- anion-doped polar o-HfO₂ with 3.12% of the anion sites occupied by N and 1.56% of the O sites vacant as charge compensation, pseudomorphic to the polar phase's (111) plane biaxially strained by 0%, adopting its own minimum-energy orientation, Hf₃₂O₆₁N₂ cell: LDA (remark: not checked against measurements) shortest edge of the pseudocubic cell 4.979 Å, middle edge of the pseudocubic cell 5.014 Å, longest edge of the pseudocubic cell 5.189 Å
- hexagonal lanthanum oxide (#164), Sn incorporated on the La sublattice, spin-polarized, total moment 0 μB at charge state -1 and 1 μB at charge state -2, not the lowest-energy structure but a metastable one at charge state -1: HSE06 (remark: one charge is never the lowest (negative U); such energies were too low in their lab check) vertical photoionization energy (electron release from charge -2) 2.17 eV
- bare W(110), C atom (bonded to 3 H and N; one of 6 alike) of intact adsorbed SiH(NMe2)3, coverage 0.88 per nm²: RPBE ΔSCF on r²SCAN+rVV10 geometries (remark: not checked against measurements; at best metastable, as a reacted form is lower) core-level C 1s binding-energy shift (relative to C bonded to 3 H and N in gaseous SiH(NMe2)3, after adding the adsorbate-free surface's work function) -0.76 eV
- c-C5H5(a) + O(a) → c-[CCHCHCHCH](a) + OH(a) on Rh(100): RPBE//rev-vdW-DF2 (remark: not checked against measurements) reaction energy (each species adsorbed separately) 0.70 eV
- the reaction CH2* → CH* + H* on Al/Cu-terminated η2-CuAl(001) (axes b < c < a): harmonic transition-state theory on rev-vdW-DF2 (remark: this method missed its lab check on barriers) log10 of the forward rate constant in s⁻¹ (200 °C) -2.5, log10 of the forward rate constant in s⁻¹ (300 °C) 0.2, log10 of the forward rate constant in s⁻¹ (400 °C) 2.2, log10 of the backward rate constant in s⁻¹ (300 °C, per site at unit coverages) 3.5
- nickel monoaluminide (#221), randomly distributed substitutional Nb on Al sites, defect site fraction 11.8/100 overall, 24% on Al sites, spin-polarized with FM initial guess: LDA on PBEsol geometries density of states at the Fermi level 0.60 states/(eV atom)
- MoO2(acac)2 adsorbed on Mo(321) precovered with 5.4 CH3 per nm², 1.67 nm² cell, acac: acetylacetonate: r²SCAN+rVV10//rev-vdW-DF2 (remark: the same calculation in rev-vdW-DF2 missed its lab check on clean surfaces; the layer rearranges into a higher form than its reference, and a lower one may exist; the search may have missed a lower arrangement of the layer) adsorption energy (negative if bound) -5.49 eV
- Y on Ti's site in amorphous TiSi, mean over sites: PBEsol on r²SCAN geometries (remark: not checked against measurements; a learned potential made the glass; some hops end in hardly any well; sites were chosen for an easy hop of the host's atom) barrier to hop into a neighbouring Ti vacancy 0.79 eV, activation energy of the vacancy hop relative to Ti's own (barrier difference less binding) -0.81 eV
- the reactant complex of the gas-phase ligand exchange Ta(CH3)2Br3 + Al(CH3)3 → Ta(CH3)3Br2 + Al(CH3)2Br, singlet: PBE0-D3(BJ)//ωB97X-D3(BJ) (remark: not checked against measurements) enthalpy at 298 K relative to the separated reactants -32.3 kJ/mol
- melt-quenched amorphous InGaZnO₄ (quench rate 3 K/ps), Ga atom (bonded to 4 O; 3.47 Å from the defect) at an O vacancy (charge 0; the missing O was bonded to 1 In, 1 Ga and 1 Zn; nearest metals Ga at 1.6 Å, Zn at 1.6 Å, In at 1.9 Å, Ga at 3.5 Å and Ga at 3.6 Å): LAK on r²SCAN geometries (remark: such values missed their lab check; a learned potential made the glass) quadrupole coupling C_Q of ⁷¹Ga 19.0 MHz
- c-boron nitride, B-on-N antisite defect, net spin moment: 1 μB for charge +1, 2 μB for charge 0: HISS (remark: the spin is unsure; a lower electronic state was found; such values missed their lab check) relaxation energy (charge +1, from the geometry of charge 0) 1.02 eV, Huang Rhys factor (charge +1, from the geometry of charge 0) 11, effective phonon energy (charge +1, along the +1/0 configuration coordinate) 89 meV, relaxation energy (charge 0, from the geometry of charge +1) 1.52 eV, Huang Rhys factor (charge 0, from the geometry of charge +1) 13, effective phonon energy (charge 0, along the +1/0 configuration coordinate) 117 meV
- HfO₂/SiO₂ on Si₀.₇₅Ge₀.₂₅(001) pseudomorphically strained to Si, Ge atom (bonded to 2 Si at 2.33 to 2.38 Å, 1 Al at 2.38 Å and 1 Ge at 2.42 Å; bonded to the added Al; 1.8 Å into the Si0.75Ge0.25 from the Si0.75Ge0.25/SiO2 interface at the channel's lower face) at a Si dangling bond (backed by two Ge and one O) with Al in place of the Si (charge 0; 0.7 Å into the Si0.75Ge0.25 from the Si0.75Ge0.25/SiO2 interface at the channel's lower face) in a stack: HSE06 (remark: one small model of the interface; the alloy is an ordered stand-in) intrinsic-atomic-orbital (IAO) charge of Ge (ground state) -0.31 e
- monoclinic HfO2 (P21/c), F on O's site next to Ti on Hf's site, on the O site with 3 Hf neighbours at a mean 2.08 Å, net spin 0 μB at charge +1 and 1 μB at charge 0, in a metastable form at charge 0: HISS (remark: the host also self-traps holes; such barriers missed their lab check, and real ones can be far lower) classical capture barrier from the configuration-coordinate curves (hole capture at charge 0) 1.37 eV, Marcus capture barrier (hole capture at charge 0) 1.10 eV
- amorphous SiOₓ with x = 1.75 (modelled as Si40O70), reaction Si-O + HCl → Si-Cl + H-O of one molecule with one Si-O bond, at one 1.63 Å bond picked as typical, with the attacked Si bonded to 4 O, and the leaving O to 2 Si at an angle of 137° to the bond: PBE0-D3(BJ) on r²SCAN+rVV10 geometries (remark: barely checked against measurements; the glass is a bond-switching model; probably about 0.2 eV too low, to judge by coupled cluster on molecules) transition-state energy (relative to the free gas and the empty glass) 1.51 eV, activation barrier (from the molecule's lowest state beside the bond) 1.74 eV
- bismuth cluster (n = 5) on a bare InP(110) substrate, most stable configuration found, no reaction with the surface: rev-vdW-DF2 (remark: the same calculation in r2SCAN+rVV10 missed its lab check; may include a change of the surface itself) binding energy per atom against isolated adatoms (positive if bound) 0.66 eV, energy to detach one atom as an isolated adatom 0.39 eV, binding energy per atom against free atoms (positive if bound) 2.77 eV, energy to split into adsorbed clusters of 3 and 2 atoms 1.48 eV
- InF3(01-12), ligand transfer F* + Zn(C2H5)2 → C2H5* + ZnF(C2H5), which hands C2H5 to a top In atom (originally bonded to 6 F), 1.17 nm² cell: r²SCAN+rVV10 (remark: other bonds change too; the saddle may be that of another motion) C-In distance at the transition state (a bond that the reaction forms) 3.13 Å, Zn-F distance at the transition state (a bond that the reaction forms) 2.15 Å, Zn-C distance at the transition state (a bond that the reaction breaks) 1.96 Å, F-In distance at the transition state (a bond that the reaction breaks, shorter of two) 2.13 Å, F-In distance at the transition state (a bond that the reaction breaks, longer of two) 2.23 Å, lower bound on the transition state's imaginary frequency 97 cm-1